{"compound": "an O vacancy near the interface of SiO2 on Si0.5Ge0.5(001) strained to Si", "system": "0.4 Å into the amorphous SiO2 from interface 1, at a site bonded to 2 Si", "method": "HISS", "remark": "one site in one model; one charge is only metastable; the same calculation in HSE06 missed its lab check", "transition level above valence band of Si0.5Ge0.5 (+2/+1) [eV]": -0.04, "transition level above valence band of Si0.5Ge0.5 (+2/0) [eV]": -1.44, "transition level above valence band of Si0.5Ge0.5 (+1/0) [eV]": -2.85}